Simulation summary

When ScCuOTe in P4/nmm is calculated with r²SCAN, the D_calc is 6.201 g/cm^3, the average distance from each atom to its closest neighbor is 2.389 Å, the unit-cell parameter a is 3.802 Å, the lattice constant c is 9.343 Å and the avg. NN distance at the Te site (4 neighbors) is 2.651 Å. When In₇P₄As₂Sb in R3m is calculated with r²SCAN, the D_calc is 5.116 g/cm^3, the average distance from each atom to its closest neighbor is 2.593 Å, the unit-cell parameter a is 4.280 Å, the lattice constant c is 73.60 Å and the avg. NN distance at the In site (4 neighbors) is 2.626 Å. When Ti₄C₅ in I4/m is calculated with r²SCAN, the D_calc is 4.147 g/cm^3, the average distance from each atom to its closest neighbor is 2.106 Å, the unit-cell parameter a is 6.911 Å, the lattice constant c is 4.217 Å and the mean first-shell distance at the C site is 2.143 Å. We ran r²SCAN on CsRbZn₂Bi₂ in P4mm and found that its D_calc is 6.080 g/cm^3, its average distance from each atom to its closest neighbor is 3.160 Å, its unit-cell parameter a is 4.883 Å, its lattice constant c is 8.788 Å and its avg. NN distance at the Zn site (4 neighbors) is 2.886 Å. When MgHg₃S₂Te₂ in R3m is calculated with r²SCAN, the D_calc is 6.618 g/cm^3, the average distance from each atom to its closest neighbor is 2.624 Å, the unit-cell parameter a is 4.378 Å, the lattice constant c is 42.87 Å and the avg. NN distance at the Hg site (4 neighbors) is 2.735 Å. When KSbO₂ in C2/c is calculated with HSE06, the D_calc is 4.095 g/cm^3, the average distance from each atom to its closest neighbor is 2.138 Å, the unit-cell parameter a is 7.905 Å, the cell length b is 8.674 Å, the lattice constant c is 5.581 Å and the conventional-cell β is 125.2 °. When La₃ZnSn₂ in P4/mmm is calculated with PBEsol, the D_calc is 7.232 g/cm^3, the average distance from each atom to its closest neighbor is 3.297 Å, the unit-cell parameter a is 3.566 Å, the lattice constant c is 12.99 Å and the avg. NN distance at the Sn site (14 neighbors) is 3.574 Å. We ran r²SCAN on TaVIr₁₀ in C2/m and found that its D_calc is 20.82 g/cm^3, its average distance from each atom to its closest neighbor is 2.677 Å, its unit-cell parameter a is 7.711 Å, its cell length b is 7.732 Å, its lattice constant c is 6.077 Å and its conventional-cell β is 108.5 °. We ran r²SCAN on AuGaSe₂ in I4̄2d and found that its D_calc is 7.184 g/cm^3, its average distance from each atom to its closest neighbor is 2.479 Å, its unit-cell parameter a is 5.914 Å, its lattice constant c is 11.22 Å and its avg. NN distance at the Au site (4 neighbors) is 2.605 Å. When Au₂B₂STe₂Se in C2 is calculated with r²SCAN, the D_calc is 7.852 g/cm^3, the average distance from each atom to its closest neighbor is 2.196 Å, the unit-cell parameter a is 11.03 Å, the cell length b is 6.186 Å, the lattice constant c is 5.567 Å and the conventional-cell β is 119.5 °. When Cd₂HgBe₂S₅ in R3m is calculated with r²SCAN, the D_calc is 4.818 g/cm^3, the average distance from each atom to its closest neighbor is 2.276 Å, the unit-cell parameter a is 3.832 Å, the lattice constant c is 49.09 Å and the avg. NN distance at the Be site (4 neighbors) is 2.240 Å. When Mg₂CdBN₃ in P6₃/mmc is calculated with r²SCAN, the D_calc is 3.697 g/cm^3, the average distance from each atom to its closest neighbor is 1.779 Å, the unit-cell parameter a is 3.684 Å, the lattice constant c is 16.35 Å and the avg. NN distance at the Cd site (3 neighbors) is 2.127 Å. When Ba₃OTe₂ in P3̄m1 is calculated with HSE06, the D_calc is 5.457 g/cm^3, the average distance from each atom to its closest neighbor is 3.202 Å, the unit-cell parameter a is 4.551 Å, the lattice constant c is 11.59 Å and the avg. NN distance at the Te site (6 neighbors) is 3.422 Å. When Zr2O in P-3m1 is calculated with r²SCAN, the D_calc is 6.825 g/cm^3, the average distance from each atom to its closest neighbor is 2.319 Å, the unit-cell parameter a is 3.276 Å, the lattice constant c is 5.193 Å and the avg. NN distance at the Zr site (3 neighbors) is 2.319 Å. When TaNbMn in Ima2 is calculated with r²SCAN, the D_calc is 11.46 g/cm^3, the average distance from each atom to its closest neighbor is 2.558 Å, the unit-cell parameter a is 5.149 Å, the cell length b is 6.063 Å, the lattice constant c is 6.102 Å and the average distance from Nb to its 15 nearest neighbors is 3.006 Å. We ran r²SCAN on CsCu2F3 in Immm and found that its D_calc is 5.223 g/cm^3, its average distance from each atom to its closest neighbor is 2.155 Å, its cell length b is 4.593 Å and its avg. NN distance at the Cu site (5 neighbors) is 2.231 Å.